We ran RPBE on the (0001) surface of ThRuGaH2 (P63/mmc) and found that its adsorption energy of intact N2 (RPBE) is -0.32 eV.

When Hf13C8N3S3 (P3m1, trigonal) is calculated with r²SCAN, the density is 11.53 g/cm3, the energy above the convex hull of competing phases is 55 meV/atom, the E_coh is 7.58 eV atom⁻¹ and the D(EF) is 0.18 per eV per atom.

When AuFe7 (P4/mmm, tetragonal) is calculated with r²SCAN, the shear modulus is 34 GPa and the elastic modulus (E) is 96 GPa.

We ran r²SCAN on the (031) surface of PtNi2 (Immm, orthorhombic) (slab: large) and found that its r²SCAN adsorption energy of O is 0.04 eV.

When tetragonal copper cadmium germanium selenide is calculated with HSE06, the calculated energy band gap is 0.88 eV. Experimentally, it has a band gap of 1.29 eV (stannite, 300 K, indirect).

We ran HSE06 on GeSi35C36 (P3m1, trigonal) and found that its calculated minimum direct band gap is 4.03 eV.

We ran r²SCAN on AuCu4Ca5N5 (P42/m, tetragonal) and found that its total magnetic moment per atom is 0.00 Bohr magnetons per atom.

We ran r2SCAN+rVV10 on MgRb2I2Cl2 (I4/mmm, tetragonal) and found that its bulk elastic modulus is 21 GPa.

We ran HSE06 on RhGeF6 (P-1, triclinic) (remark: the magnetic order is undecided) and found that its maximum local magnetic moment is 0.71 μ_B, its saturation magnetisation μ_0M_s is 0.11 T and its ferromagnetic stabilization energy relative to the lowest competing magnetic order is 0.0 meV per magnetic atom.

When the (111) surface of Zn2Ir4NiMg (Pmm2, orthorhombic) is calculated with r²SCAN, the surface energy per unit area is 1.89 J/m^2.

When H_i in Nb2Ca4O9 (P21/c, monoclinic) is calculated with the study of a defect in DD-RSH-CAM (with r2SCAN's lattice and size correction), the interstitial H donor level below the CBM (DD-RSH-CAM) is 1.20 eV, the DD-RSH-CAM acceptor ionisation energy of the defect, measured from the valence band edge is 5.20 eV, the min(ET − EV, EC − ET) for the deepest defect level in DD-RSH-CAM is 1.20 eV and the E_f(H_i⁺) at the VBM (DD-RSH-CAM, relative to H2 gas) is -3.30 eV.

We ran HSE06 on CdZn2Be2S5 (C2) and found that its calculated energy band gap is 3.95 eV.